Q: What does r2SCAN molecular dynamics give for the recoil ejection of H from the surface of F/H-terminated GaN(10-10) surface, with one F atop every topmost Ga and one H atop every topmost N (5.469 eV primary knock-on atom H, 0.65 Å deeper than the outermost atom, 1 H–N bond to the slab, directed along the normal toward vacuum, 0.99 nm² cell, 0 K, one simulation)?
A: The peak retarding force on the recoiling hydrogen atom is 4.96 eV/Å, the vertical rise Δz of H at maximum force is 0.44 Å, the polar ejection angle θ as the H clears the surface is 18 °, the lateral KE of the ejected H as it comes clear is 0.02 eV, the kinetic energy Ek of the slab as the hydrogen atom comes free of the surface is 0.10 eV and the Δr_max of the slab atoms as the ejected H comes clear is 0.07 Å.